Computed values

| Formula | Symmetry | Case | Method | Remark | Result |
|---|---|---|---|---|---|
| indium zinc oxide (amorphous, 2 In per 1 Zn) | - | O atom (neighbours In at 2.12 Å (which has 5 O), In at 2.16 Å (6 O), In at 2.18 Å (5 O), In at 2.24 Å (5 O)), quenched sample no. 2, free of defects | LAK ΔSCF on r²SCAN geometries | not checked against measurements; a learned potential made the glass | core-level O 1s binding-energy shift (relative to its element's mean in the defect-free film) 0.24 eV |
| amorphous SiO2 on amorphous InGaZnO4 | - | O atom (bonded to 1 Si at 1.64 Å and 2 In at 2.15 to 2.23 Å; 3.2 Å from the defect's centre; 0.1 Å into the amorphous InGaZnO4 from the interface) at an O vacancy with added N (charge +3; spin moment 2 μB; 0.2 Å into the amorphous InGaZnO4 from the interface) in a stack | PBEsol ΔSCF on HSE06 geometries | atoms' shifts narrowly missed their lab check; one small model of the interface; the mean of any spin-split line; includes a wider rearrangement of the stack; atoms move off their sites | core-level O 1s binding-energy shift (relative to the mean line inside the amorphous InGaZnO4 without the defect) 1.40 eV |
| InGaZnO<sub>4</sub> (amorphous, low density, 5.53 g/cm³) | - | O atom (of a hydroxyl; neighbours Ga at 1.86 Å (which has 4 O), Ga at 1.90 Å (4 O); H at 1.033 Å; 1.03 Å from the defect) at interstitial H (charge +1; as a hydroxyl; nearest metals Ga at 2.3 Å, Ga at 2.3 Å, Zn at 2.5 Å, In at 2.9 Å and In at 3.0 Å) | HSE06 ΔSCF on r²SCAN geometries | a learned potential made the glass; includes a lasting rearrangement of the glass; without the cell's charged background, about 0.2 eV higher per unit of positive charge | core-level O 1s binding-energy shift (relative to its element's mean in the defect-free film) 1.37 eV |
| cassiterite (SnO<sub>2</sub>) | - | Al replacing Sn adjacent to Sb replacing Sn (Al<sub>Sn</sub>–Sb<sub>Sn</sub>), charge 0, atom: O with 1 Sb at 1.99 Å, 1 Al at 2.02 Å and 1 Sn at 2.09 Å, 2.0 Å from the defect | r²SCAN ΔSCF | such values missed their lab check | core-level O 1s binding-energy shift (relative to the perfect crystal) 0.08 eV; initial-state part of the O 1s shift (relative to the perfect crystal) 0.06 eV; final-state (screening) part of the O 1s shift (relative to the perfect crystal) 0.02 eV |
| amorphous mixed oxide of indium, gallium and zinc in the atomic proportions 2:2:1 | - | O atom (neighbours Zn at 1.89 Å (which has 4 O), In at 2.05 Å (6 O), In at 2.12 Å (6 O)), quenched sample no. 3, free of defects | LAK ΔSCF on r²SCAN geometries | not checked against measurements; a learned potential made the glass | core-level O 1s binding-energy shift (relative to its element's mean in the defect-free film) -0.85 eV |
| adsorbate-free Mo (110) facet | - | O atom (in C5H13O2Si; bonded to C and Si) of reacted Si(nPr)(OMe)3 (split into C5H13O2Si (on Mo) and CH3O (on Mo)), surface concentration Γ = 0.65 nm⁻² | RPBE ΔSCF on r²SCAN+rVV10 geometries | not checked against measurements; other products may be lower | core-level O 1s binding-energy shift (relative to O bonded to C and Si in gaseous Si(nPr)(OMe)3, after adding the adsorbate-free surface's work function) -1.03 eV |
| amorphous mixed oxide of indium, gallium and zinc in the atomic proportions 5:1:3 | - | O atom (of a hydroxyl; neighbours In at 2.18 Å (which has 6 O), Zn at 2.20 Å (6 O), In at 2.25 Å (6 O); H at 0.978 Å; 0.98 Å from the defect) at interstitial H (charge +1; as a hydroxyl; nearest metals In at 2.6 Å, Zn at 2.6 Å, In at 2.6 Å, In at 2.6 Å and In at 2.7 Å) | LAK ΔSCF on r²SCAN geometries | a learned potential made the glass; without the cell's charged background, about 0.2 eV higher per unit of positive charge | core-level O 1s binding-energy shift (relative to its element's mean in the defect-free film) 1.65 eV |
| HfO2/SiO2 on Si(001) (model 2) | - | mean line of the regular O atoms inside the amorphous HfO2 in a stack | HSE06 ΔSCF | one small model of the interface; includes this model's interface dipole | core-level O 1s binding-energy shift (relative to the mean line inside the amorphous SiO2 on the channel's upper face) -1.71 eV |
| alpha-quartz SiO<sub>2</sub> | - | C replacing O adjacent to a H interstitial defect (C<sub>O</sub>–H<sub>i</sub>), charge +1, atom: O with 2 Si at 1.61 to 1.64 Å, 2.6 Å from the defect | r²SCAN ΔSCF | such values missed their lab check | core-level O 1s binding-energy shift (relative to the perfect crystal) 0.97 eV; initial-state part of the O 1s shift (relative to the perfect crystal) 1.50 eV; final-state (screening) part of the O 1s shift (relative to the perfect crystal) -0.53 eV |
| amorphous mixed oxide of indium, gallium and zinc in the atomic proportions 2:1:1 | - | O atom (neighbours Ga at 1.91 Å (which has 4 O), Zn at 1.96 Å (4 O), In at 2.24 Å (6 O), In at 2.33 Å (6 O); 2.3 Å from the defect) at an O vacancy (charge +2; the missing O was bonded to 1 In and 2 Ga; nearest metals In at 2.0 Å, Ga at 2.6 Å, Ga at 2.7 Å, Zn at 3.1 Å and Zn at 3.3 Å) | LAK ΔSCF on r²SCAN geometries | not checked against measurements; a learned potential made the glass; without the cell's charged background, about 0.2 eV higher per unit of positive charge | core-level O 1s binding-energy shift (relative to its element's mean in the defect-free film) 0.49 eV |
| metal-insulator-metal stack (amorphous SiO<sub>2</sub>, W(110) electrodes, O excess of 1.8 atoms/nm²) | - | O atom (bonded to 2 Si at 1.64 to 1.72 Å and 1 W at 2.46 Å; 2.5 Å into the amorphous SiO2 from the electrode's outer plane) in a stack | PBEsol ΔSCF on r²SCAN geometries | atoms' shifts narrowly missed their lab check; one small model of the interface; the stack has a lower, rebuilt form; the shift's zero is unsure by a few tenths of an eV | core-level O 1s binding-energy shift (relative to the mean line 3 to 5.5 Å from the metal in the amorphous SiO2) -0.62 eV; initial-state part of the O 1s shift (relative to the mean line 3 to 5.5 Å from the metal in the amorphous SiO2) 0.37 eV; final-state (screening) part of the O 1s shift (relative to the mean line 3 to 5.5 Å from the metal in the amorphous SiO2) -0.99 eV |
| amorphous mixed oxide of indium, gallium and zinc in the atomic proportions 1:1:4 | - | O atom (neighbours Zn at 2.01 Å (which has 4 O), Zn at 2.02 Å (4 O), Zn at 2.05 Å (4 O), Zn at 2.07 Å (4 O); 1.93 Å from the defect) at an O vacancy (charge +2; the missing O was bonded to 4 Zn; nearest metals Zn at 2.0 Å, Zn at 2.1 Å, Zn at 2.2 Å, Zn at 2.8 Å and Zn at 3.3 Å) | LAK ΔSCF on r²SCAN geometries | not checked against measurements; a learned potential made the glass; without the cell's charged background, about 0.2 eV higher per unit of positive charge | core-level O 1s binding-energy shift (relative to its element's mean in the defect-free film) -0.06 eV |
| amorphous mixed oxide of indium, gallium and zinc in the atomic proportions 4:1:1 | - | O atom (neighbours Ga at 1.86 Å (which has 4 O), Ga at 1.99 Å (4 O), In at 2.05 Å (4 O); 2.4 Å from the defect) at an O vacancy holding two H (charge 0; as two H on metals; the missing O was bonded to 3 In and 1 Ga; nearest metals In at 2.2 Å, In at 2.2 Å, In at 2.2 Å, Ga at 2.3 Å and In at 3.1 Å) | HSE06 ΔSCF on r²SCAN geometries | not checked against measurements; a learned potential made the glass | core-level O 1s binding-energy shift (relative to its element's mean in the defect-free film) 0.21 eV |
| bixbyite In2O3 | Ia-3 | C on O's site next to a vacancy of O, charge 0, atom: O with 4 In at 2.14 to 2.28 Å, 2.6 Å from the defect | PBEsol ΔSCF on r²SCAN geometries | such values missed their lab check | core-level O 1s binding-energy shift (relative to the perfect crystal) 0.48 eV |
| SiO<sub>2</sub> on the basal planes of 4H-SiC | - | O atom (bonded to 2 Si at 1.61 to 1.62 Å with an angle of 165°; 2.9 Å from the defect's centre; 2.5 Å into the amorphous SiO2 from the interface at the Si face (0001) of 4H-SiC) at a Si dangling bond (backed by three C) with added F (charge 0; 0.1 Å into the 4H-SiC from the interface at the Si face (0001) of 4H-SiC) in a stack | r²SCAN ΔSCF on HSE06 geometries | atoms' shifts narrowly missed their lab check; one small model of the interface | core-level O 1s binding-energy shift (relative to the same atom without the defect) -0.17 eV |
| amorphous Al2O3 on amorphous SiO2 | - | O atom (bonded to 3 Al at 1.73 to 1.88 Å; 3.7 Å from the defect's centre; 5.4 Å into the amorphous Al2O3 from the interface) at an O vacancy (charge 0; 4.4 Å into the amorphous Al2O3 from the interface) in a stack | PBEsol ΔSCF on HSE06 geometries | atoms' shifts narrowly missed their lab check; one small model of the interface; includes a wider rearrangement of the stack; atoms move off their sites | core-level O 1s binding-energy shift (relative to the same atom without the defect) 0.77 eV; initial-state part of the O 1s shift (relative to the same atom without the defect) 0.73 eV; final-state (screening) part of the O 1s shift (relative to the same atom without the defect) 0.04 eV |